Simulation summary

crystal & case & functional & remark & result \\
\hline
In(acac)3 adsorbed on hydroxylated wurtzite ZnO(0001), with 5.6 bridging OH per nm² & coverage 0.69 per nm², intact & r²SCAN+rVV10 & partly dissociated, with a bond stretched by over 18%; the slab has an unscreened polarization field; a bond of the surface opens & shortest In_ads–O_surf bond distance 2.08 Å; shortest O_ads–Zn_surf bond distance 2.05 Å; shortest donor-H-to-acceptor distance in O-H···O hydrogen bonds from the surface 1.90 Å; largest adsorption-induced change in In-O bond length 1.674 Å; largest adsorption-induced change in C-O bond length 0.030 Å; maximum adsorption-induced C–C bond length change -0.017 Å \\
adsorbed InBr$_{3}$ on hydroxylated alpha-Al$_{2}$O$_{3}$(0001), 15.3 bridging OH/nm² & coverage 0.73 per nm², intact & r²SCAN+rVV10 & - & shortest In_ads–O_surf bond distance 2.26 Å; shortest O-H···Br hydrogen bond length, from surface H to acceptor Br 2.21 Å; largest adsorption-induced change in Br-In bond length 0.161 Å \\